* p(2×1)-O/Mo(110) (0.5 ML, threefold hollow), surface Mo atom (bonded to H, O and 10 Mo, and to Cl of the adsorbate; 1.1 Å below the adsorbate-free surface's top heavy atom) beside reacted HCl (split into Cl (on Mo) and H (on Mo)), areal coverage of 0.89 per square nanometer: PBEsol ΔSCF on r2SCAN+rVV10 geometries (remark: other products may be lower) molybdenum 3d5/2 electron binding energy below the Fermi level after calibration against a single experimental peak 228.22 eV, Mo 3d5/2 relative binding energy (substrate line set to zero) 0.33 eV